Crystal & Symmetry & Theory & Result & observed \\
\hline
Mn4BSb2 & I4/mcm & r2SCAN & calculated density 7.15 g cm⁻³; decomposition energy ΔE$_d$ (compound minus competing phases) 156 meV atom⁻¹; cohesion energy 3.57 eV per atom; total density of states (TDOS) at E$_F$ 0.66 per eV per atom & - \\
Ti$_3$C$_2$Bi$_2$ & R-3m & r2SCAN & calculated density 8.06 g cm⁻³; cohesion energy 5.52 eV per atom; total density of states (TDOS) at E$_F$ 0.357 per eV per atom & - \\
intermetallic Pd$_{16}$BeBi$_7$ & P-1 & PBEsol & calculated density 12.51 g cm⁻³; decomposition energy ΔE$_d$ (compound minus competing phases) 62 meV atom⁻¹; total density of states (TDOS) at E$_F$ 0.40 per eV per atom & - \\
intermetallic TiTaAl$_6$ & P4/mmm & r2SCAN & calculated density 5.17 g cm⁻³; decomposition energy ΔE$_d$ (compound minus competing phases) 2 meV atom⁻¹; total density of states (TDOS) at E$_F$ 0.24 per eV per atom & - \\
CsLiCdGeP$_4$ & I-4 & r2SCAN+rVV10 & calculated density 3.61 g cm⁻³; decomposition energy ΔE$_d$ (compound minus competing phases) 60 meV atom⁻¹; cohesion energy 3.13 eV per atom & - \\
PdAl & Pnma & r2SCAN & calculated density 7.72 g cm⁻³; decomposition energy ΔE$_d$ (compound minus competing phases) 109 meV atom⁻¹; cohesion energy 4.66 eV per atom; total density of states (TDOS) at E$_F$ 0.23 per eV per atom & PdAl (rhombohedral, R-3): density 7.75 g/cm³ (298 K, X-ray density, X-ray diffraction) \\
LaRhGe$_2$ (lanthanum rhodium germanide) & Cmcm & r2SCAN & calculated density 7.76 g cm⁻³; decomposition energy ΔE$_d$ (compound minus competing phases) -13 meV atom⁻¹; cohesion energy 5.21 eV per atom; total density of states (TDOS) at E$_F$ 0.44 per eV per atom & - \\
Ta$_2$CdC (tantalum cadmium carbide) & P-3m1 & PBEsol & calculated density 13.29 g cm⁻³; decomposition energy ΔE$_d$ (compound minus competing phases) 49 meV atom⁻¹; total density of states (TDOS) at E$_F$ 0.36 per eV per atom & - \\
Th4N5 & R-3m & r2SCAN & calculated density 10.74 g cm⁻³; decomposition energy ΔE$_d$ (compound minus competing phases) 44 meV atom⁻¹; cohesion energy 7.07 eV per atom; total density of states (TDOS) at E$_F$ 0.23 per eV per atom & - \\
Ba$_3$Y$_2$Zr$_2$Si$_{16}$N$_{28}$ & P3m1 & r2SCAN & calculated density 4.43 g cm⁻³; decomposition energy ΔE$_d$ (compound minus competing phases) 42 meV atom⁻¹; cohesion energy 6.01 eV per atom & - \\
RbHf$_2$TaN$_4$ (rubidium hafnium tantalum nitride) & P-6m2 & r2SCAN+rVV10 & calculated density 10.78 g cm⁻³; decomposition energy ΔE$_d$ (compound minus competing phases) 43 meV atom⁻¹; cohesion energy 6.75 eV per atom & - \\
Ba$_3$SnS (barium tin sulfide) & Pnma & r2SCAN+rVV10 & calculated density 4.52 g cm⁻³; decomposition energy ΔE$_d$ (compound minus competing phases) 39 meV atom⁻¹; cohesion energy 4.06 eV per atom & - \\
Zr$_5$Hg$_4$C$_2$N$_2$ & R-3m & r2SCAN & calculated density 10.13 g cm⁻³; decomposition energy ΔE$_d$ (compound minus competing phases) 15 meV atom⁻¹; cohesion energy 5.23 eV per atom; total density of states (TDOS) at E$_F$ 0.33 per eV per atom & - \\
GdMg$_3$(BF$_4$)$_8$ & P-1 & r2SCAN+rVV10 & calculated density 3.08 g cm⁻³; decomposition energy ΔE$_d$ (compound minus competing phases) 76 meV atom⁻¹; cohesion energy 5.30 eV per atom & - \\
LiAlC (lithium aluminum carbide) & F-43m & r2SCAN & calculated density 2.60 g cm⁻³; decomposition energy ΔE$_d$ (compound minus competing phases) 30 meV atom⁻¹; cohesion energy 4.46 eV per atom & - \\
Ni2Co3Te8 & P-3m1 & r2SCAN & calculated density 7.90 g cm⁻³; decomposition energy ΔE$_d$ (compound minus competing phases) 28 meV atom⁻¹; cohesion energy 3.37 eV per atom; total density of states (TDOS) at E$_F$ 0.40 per eV per atom & - \\